Task: estimate the DFT (PBEsol) result for calcite-type indium orthoborate ([1-100] axis strained uniaxially by -2%).
Answer: electron effective mass 0.44 electron masses

Q: What does HISS give for SnSi4O9 in C2 (remark: doubtful)?
A: The electron effective mass is 1.30 electron masses.

Task: estimate the mTASK result for ScSb3Se4Te2 in Cm ([010] axis strained uniaxially by -1%).
Answer: electron effective mass 0.33 electron masses

Q: What does TASK give for LuTaO4 (lutetium orthotantalate) in Cmc21 ([001] axis strained uniaxially by +2%)?
A: The electron effective mass is 1.49 electron masses.

Task: estimate the DFT (r2SCAN) result for TaHfAlO6 in P42nm (lattice fixed to that of AlGeTaO6).
Answer: electron effective mass 1.04 electron masses

Q: What does DFT (r2SCAN) give for Sr2CaBN3 in P4/mmm?
A: The electron effective mass is 0.33 electron masses.

Q: What does DFT (PBEsol) give for Zr3Pd4As4 in I-42m?
A: The electron effective mass is 0.40 electron masses.

Q: What does MS0 give for PbCdSnS3 in P3m1?
A: The electron effective mass is 0.26 electron masses.

Q: What does TPSS give for Hf2CaBa3S8 in P-3m1?
A: The electron effective mass is 0.46 electron masses.

Q: What does GLLB-SC give for SnPb5S3Te3 in P3m1 (remark: doubtful)?
A: The electron effective mass is 0.17 electron masses.

Q: What does DFT (PBEsol) give for BaSeBr in Immm?
A: The electron effective mass is 0.55 electron masses.

Task: estimate the hybrid DFT (HSE06) result for Cu2HgSiS2TeSe in P1 (-1.5% biaxial strain in the (001) plane).
Answer: electron effective mass 0.16 electron masses